Q: What does DD-RSH-CAM give for Hᵢ in Al₃InP₄ (#215) (ordered phase of the alloy) (remark: a lower state may be missing; this method missed its lab check)?
A: The transition level above valence band (+1/-1) is 1.44 eV and the transition level below conduction band (+1/-1) is 1.11 eV.

Q: What does DFT-r2SCAN give for the Li_Al–Ca_Al center in wurtzite AlN (lowest-energy structure taken separately for each charge) (remark: the pair may not be bound; not checked against measurements)?
A: The relaxation volume (charge -3, Fermi level at the valence band top) is 15.9 Å³, the relaxation volume (charge -3, Fermi level at the conduction band bottom) is -4.3 Å³, the slope of the formation energy with tensile biaxial strain in the (001) plane (charge -3, Fermi level at the valence band top) is -733 meV/%, the slope of the formation energy with tensile strain under uniaxial stress along [100] (charge -3, Fermi level at the valence band top, minimum over orientations) is -263 meV/% and the slope of the formation energy with tensile strain under uniaxial stress along [100] (charge -3, Fermi level at the valence band top, maximum over orientations) is -261 meV/%.

Q: What does rev-vdW-DF2 give for the dissociation of adsorbed COOH into adsorbed CO₂ and H on the Al/Ru-terminated RuAl(110) surface (remark: this method missed its lab check)?
A: The activation barrier from the adsorbed reactant is 0.95 eV.

Q: What does r2SCAN+rVV10 give for polar orthorhombic (Pca21) Hf0.25Zr0.75O2 with Ti on 6.25% of the cation sites (stress-free, one quasi-random Zr23Hf7Ti2O64 cell) (remark: not checked against measurements)?
A: The Hill bulk modulus is 192 GPa and the Hill shear modulus is 107 GPa.

Task: estimate the r2SCAN+rVV10 result for a loss peak (mostly the umbrella of CH3 bonded to N) in the infrared difference spectrum (after less before, reacting groups only, field normal to the surface, 20 cm-1 line width) of the step NMe2* → NMe* + CH3* (earlier: NMe2 is adsorbed alone) on bare molybdenum (110) substrate (cell covering 1.1 square nanometres) (remark: such values missed their lab check in r2SCAN+rVV10; the product may have lower forms).
Answer: harmonic wavenumber 1449 cm-1

Q: What does DFT-r2SCAN give for brittle cleavage along a (111) sheet of Se solutes occupying Rh lattice sites in Rh (#225) (4.0 Se atoms/nm² (1 per 4 primitive surface cells), charge-neutral supercell, cleaved between atomic layers 2.19 Å apart) (remark: not checked against measurements; r2SCAN probably overstates the clean faces' magnetism)?
A: The relaxed work of separation (both faces together) is 3.18 J/m².

Q: What does TASK on r2SCAN geometries give for InAlP₂ in the P-4m2 structure with 3.12% substitution of In by Be (3.4×10²⁰ cm⁻³) (long-range-ordered alloy, regularly spaced neutral dopants, constrained to the pristine r2SCAN cell, no SO coupling) (remark: not checked against measurements)?
A: The dopant scattering potential for holes (rms matrix element times cell volume, between states 0.48 Å⁻¹ apart and 0.17 eV from the band edge) is 55 eV Å³.

Q: What does RPBE//r2SCAN+rVV10 give for the reaction TiCl4 → TiCl3* + Cl* (dissociative adsorption) on clean (110) surface of Nb (cell cross-section 1.23 nm² parallel to the surface) (remark: not checked against measurements; a more strongly bound state lies off this path)?
A: The adsorption energy before reaction (negative if bound) is -2.06 eV.

Q: What does HSE06-D3(BJ)//r2SCAN+rVV10 give for the reaction B(C2H5)3(g) → B(C2H5)2* + C2H5* (dissociative adsorption; B(C2H5)2 goes to the In adatom and C2H5 to the In rest atom) at an adatom and the nearest rest atom (bare In and bare In) on clean In-adatom InN(0001)-(2×2) surface (cell cross-section 1.30 nm² parallel to the surface) (remark: not checked against measurements; its electronic state is in doubt; the path was followed in a higher electronic state; the surface has already gained unpaired spins)?
A: The adsorption energy before reaction (negative if bound) is -0.90 eV.

Task: estimate the harmonic transition-state theory on optB88-vdW//rev-vdW-DF2 result for adsorbed SiH₂Cl₂ → adsorbed SiHCl₂ + adsorbed H on Co/Si-terminated CoSi(100) bearing 2.6 acac ligands per nm² (1.56 nm² cell, acac: acetylacetonate) (remark: the same calculation in rev-vdW-DF2 missed its lab check on clean surfaces' barriers; any barrier to entering the layer is left out).
Answer: log10 of the reaction probability per collision from the gas (300 °C, if the layer doesn't block it) -1.8

Q: What does RPBE-D3(0) on r2SCAN+rVV10 geometries give for one Cl atom on free-standing pristine monolayer 1H-WSe2 (where it lands)?
A: The net spin moment is 1 μB.

Task: estimate the HSE06-D3(BJ)//r2SCAN+rVV10 result for the reaction O-ZrI3* + NH3 → O-ZrI2(NH2)* + HI (co-reactant's ligand exchange; following O-H* + ZrI4 → O-ZrI3* + HI; the grafted Zr is bonded to one O and one OH of the surface) on α-cristobalite SiO₂(101) surface with 4.9 single silanol groups/nm² (calculated in a cell of 1.63 square nanometers) (remark: r2SCAN+rVV10 missed its lab check on barriers).
Answer: activation barrier (from the adsorbed state) 1.88 eV, transition-state energy (relative to the separated reactants) 0.74 eV, reverse barrier (from the adsorbed products) 0.36 eV and overall barrier (largest rise from any state to a later one, desorption included) 2.16 eV

Task: estimate the HSE06 ΔSCF result for a Si atom (bonded to 3 O at 1.62 to 1.67 Å and 1 Si at 2.42 Å; 1.3 Å from the defect's centre; 1.1 Å into the amorphous SiO2 from the SiO2/Hf0.5Zr0.5O2 interface nearest the channel's lower face) at an O vacancy (charge 0; 2.3 Å into the amorphous SiO2 from the SiO2/Hf0.5Zr0.5O2 interface nearest the channel's lower face) in a stack of Hf₀.₅Zr₀.₅O₂ on SiO₂/Si(001) (remark: atoms' shifts narrowly missed their lab check; one small model of the interface; includes a wider rearrangement of the stack; the frozen core made Si's shifts 12% too large in test molecules; includes this model's interface dipole).
Answer: core-level Si 2p binding-energy shift (relative to the mean line inside the Si without the defect) 2.79 eV

Q: What does PBEsol on r2SCAN+rVV10 geometries give for an unsupported ultrathin film of rutile-phase TiO₂ (P42/mnm) consisting of 6 cation planes parallel to (110) (2×1, bare, 2 Sm for Ti and 1 O vacancy per cell (38 Å²), dopants in the cation layer just beneath the outermost one) (remark: the same calculation in r2SCAN+rVV10 missed its lab check)?
A: The segregation energy from the film's middle (negative if favorable) is -0.248 eV per Sm.

Q: What does r2SCAN+rVV10 give for a Pca2_1 Hf₀.₅Zr₀.₅O₂(111) ferroelectric capacitor with Pt(111) electrodes under short-circuit boundary conditions (6 cation planes thick, ordered alloy, fcc Pt strained to fit the film, abrupt single-domain model, polarization counted from cubic fluorite, polarized from bottom to top, with one O vacancy just above cation plane 5 from the bottom (by its place in the cubic fluorite), on a site that is threefold in the bulk, one per 45 Å², neutral cell, planes counted from the interface that the polarization points away from) (remark: not checked against measurements; an electrode reconstructed; the vacancy moved to another sort of site, and these values are for that one)?
A: The out-of-plane polar cation-anion offset in cation plane 1 is 0.12 Å, the out-of-plane polar cation-anion offset in cation plane 2 is 0.16 Å, the out-of-plane polar cation-anion offset in cation plane 3 is 0.16 Å, the out-of-plane polar cation-anion offset in cation plane 4 is 0.16 Å, the out-of-plane polar cation-anion offset in cation plane 5 is 0.16 Å and the out-of-plane polar cation-anion offset in cation plane 6 is 0.30 Å.

Task: estimate the r2SCAN+rVV10 result for perovskite SrTiO₃:Ca (4 Ca_Sr per 8 f.u.) ((111) layer commensurately strained to SrRuO₃, single SQS realization, P1 space group) (remark: not checked against measurements).
Answer: effective coordination number of Ca 8.2, largest displacement of Ca from its ideal site 0.51 Å, mean bond length of Ti 1.943 Å, shortest bond of Ti 1.814 Å, effective coordination number of Ti 5.5 and largest displacement of Ti from its ideal site 0.20 Å

Q: What does DFT-r2SCAN give for an O atom (bonded to 2 Ga and 1 Zn at 1.84 to 1.97 Å) (the higher in coupling of 2 such) in amorphous GaZnO_x (Ga/Zn = 2/1) (undefected host, quenched structure no. 6) (remark: such values missed their lab check; a learned potential made the glass)?
A: The quadrupole coupling C_Q of ¹⁷O is 5.31 MHz and the field-gradient asymmetry η is 0.59.

Q: What does binary-encounter-Bethe (BEB) theory on G0W0 levels//ωB97X-D3(BJ) give for gaseous WF5(OH) (name: pentafluoro(hydroxo)tungsten) (remark: not checked against measurements)?
A: The peak total electron-impact ionization cross section is 11.7 Å² and the electron energy at the peak of the ionization cross section is 114 eV.

Task: estimate the ωB97X-D3(BJ) result for the homogeneous gas reaction in which Al(C₂H₅)(CH₃)Cl and Zn(C₂H₅)₂ swap ligands to yield Al(C₂H₅)₂Cl and Zn(C₂H₅)(CH₃).
Answer: Al-C distance (new bond in the first product) 1.95 Å, Al-C Mayer bond order (new bond in the first product) 1.06, Hirshfeld charge on the Al in the first product 0.56 e, Zn-C distance (new bond in the second product) 1.94 Å, Zn-C Mayer bond order (new bond in the second product) 1.01 and Hirshfeld charge on the Zn in the second product 0.48 e

Task: estimate the RPBE//rev-vdW-DF2 result for the reaction HCOOH* → COOH* + H* on Ir(211) precovered with 9.1 CO per nm² (1.09 nm² cell) (remark: the clean surface's value is doubtful).
Answer: energy of the transition state less that on the clean surface, both relative to the gas 1.71 eV

Task: estimate the DFT-HSE06 result for gallium on the aluminum site near the interface of a-Al₂O₃ on a-In₃GaZn₂O₈ (site in the amorphous Al₂O₃ film, 4.4 Å off interface 2, CN = 5 (O)) (remark: one site in one model; shallow levels aren't counted).
Answer: stable charge across the gap of amorphous In3GaZn2O8 0.00 e

Task: estimate the DFT-HSE06 result for P on Si's site near the interface of SiO2 on Si0.75Ge0.25(001) strained to Si (1.1 Å into the amorphous SiO2 from interface 1, at a site bonded to 4 O) (remark: one site in one model; a metastable level; this method missed its lab check).
Answer: transition level above valence band of Si0.75Ge0.25 (0/-1) 0.10 eV, transition level below conduction band of Si0.75Ge0.25 (0/-1) 0.82 eV, transition level above valence band of amorphous SiO2 (0/-1) 3.91 eV and transition level below conduction band of amorphous SiO2 (0/-1) 3.56 eV

Task: estimate the DFT-r2SCAN result for the Beᵢ–B_Ga center in hexagonal GaN (charge +2, Cs symmetry, local vibrational mode: the 2nd highest of 13, mainly a stretch of N-Be).
Answer: isotope shift of the harmonic wavenumber (¹⁰B in place of ¹¹B at the defect's B) 2.5 cm-1 and isotope shift of the harmonic wavenumber (¹⁵N in place of ¹⁴N at an N 1.64 Å from the defect's Be) -11.7 cm-1

Task: estimate the r2SCAN+rVV10 result for a C atom (bonded to 3 H and N; one of 3 alike) of intact adsorbed NMe3 on bare Co(0001) (coverage 1.19 per nm²).
Answer: shortest bond length C-H 1.09 Å, longest bond length C-H 1.10 Å, bond length C-N 1.47 Å and height above the adsorbate-free surface's top heavy atom 3.0 Å

Q: What does rev-vdW-DF2 give for the ring species CH(SiI)CHCHCHCH adsorbed on HfSi(210) with Si as the outermost layer (b axis shortest, a axis longest) (remark: some starts fell apart, so it may be short-lived)?
A: The net Bader charge on the adsorbate is -0.62 e, the work function change on adsorption (one adsorbate per 1.07 nm²) is -0.20 eV and the highest harmonic wavenumber of the adsorbate is 3136 cm-1.

Task: estimate the PBEsol on r2SCAN geometries result for interstitial O (0.9 Å outside the electrode's outer plane; nearest its centre are O at 0.0 Å, Hf at 2.0 Å and Ti at 2.0 Å) in a stack of TiN(111)/m-HfO₂(001)/TiN(111) stack (remark: atoms' shifts narrowly missed their lab check; one small model of the interface).
Answer: initial-state Ti 2p binding-energy shift caused by the defect (one atom 3.3 Å from the defect's centre) -0.01 eV, initial-state Hf 4f binding-energy shift caused by the defect (one atom 3.4 Å from the defect's centre) 0.14 eV and initial-state Ti 2p binding-energy shift caused by the defect (one atom 3.5 Å from the defect's centre) -0.02 eV

Task: estimate the rev-vdW-DF2 result for atomic hydrogen on the Ni-terminated (100) surface of δ-Ni₂Si (lattice axes b < a < c), precovered with 13.4 Si atoms per nm² (1.05 nm² of surface per periodic cell) (remark: this method missed its lab check on clean surfaces; the surface itself rearranges).
Answer: formation energy (against H2(g)) -0.67 eV and change in adsorption energy from the clean surface (positive if weaker) -0.40 eV

Task: estimate the PBEsol ΔSCF on r2SCAN+rVV10 geometries result for a C atom (in CH3O; bonded to 3 H and O) of the adsorbed product of the step MeOH → OMe* + H* (MeOH dissociates at a bond to H) on bare wurtzite ZnO(10-10) (coverage 0.75 per nm²) (remark: the product may have lower forms).
Answer: core-level C 1s binding energy (from the vacuum level of the adsorbate-free surface, calibrated to one measured line) 290.79 eV

Q: What does DFT-r2SCAN give for a Ga atom (bonded to 4 O; 4.00 Å from the defect) at an O vacancy (charge 0; the missing O was bonded to 2 Ga and 1 Zn; nearest metals Ga at 1.3 Å, Zn at 1.8 Å, Ga at 2.4 Å, Ga at 2.9 Å and Zn at 3.5 Å) in amorphous GaZnO_x (Ga/Zn = 5/1) (remark: such values missed their lab check; a learned potential made the glass)?
A: The quadrupole coupling C_Q of ⁷¹Ga is 23.1 MHz and the field-gradient asymmetry η is 0.29.

Q: What does rev-vdW-DF2 give for the reaction SiF* + H* → HF* + Si* on Pt(111) (remark: not checked against measurements)?
A: The reaction energy (each species adsorbed separately) is 1.97 eV.

Task: estimate the optB86b-vdW result for a bilayer of H-MoSeTe (Se-Mo-Te from the bottom) in AbA BcB stacking (sites lettered from the bottom, anions in capitals) (remark: not checked against measurements; sensitive to the choice of valence shells).
Answer: interlayer spacing between the facing atomic planes 3.263 Å

Task: estimate the HSE06 on r2SCAN geometries result for an O atom (bonded to 3 Ga; to 4 Ga without the defect; 1.79 Å from the defect) at an O vacancy with one H 2.9 Å away (charge -1; as H on metal; the missing O was bonded to 4 Ga; the metals nearest to the vacant site are Ga at 1.4 Å, Ga at 1.5 Å, Ga at 2.4 Å, Ga at 3.5 Å and Ga at 3.8 Å) in amorphous InGaO_x (In/Ga = 1/5) (remark: such values missed their lab check; a learned potential made the glass; metals trap two of the electrons, and in HSE06 such forms are almost never as stable as charge +1).
Answer: quadrupole coupling C_Q of ¹⁷O 4.79 MHz